a single Ru adatom on Ir(111) with a quarter monolayer of Cl by DFT-PBEsol (remark: the adatom is metastable, as it's lower once it enters or rearranges the surface; the added element's arrangement is assumed) -> d(ad–Cl), shortest, most stable site 2.25 angstrom, height h at the preferred adsorption site, above the top atom of the clean surface -0.03 angstrom, atoms-in-molecules (AIM) charge at the lowest-energy site 0.54 e, adatom spin moment magnitude (Hirshfeld) at the preferred adsorption site 0.00 μ_B